First-principles data

compound, space group, method, B0 [GPa]
Ir2TiZrCa, "I-4m2, no. 119", r2SCAN, 130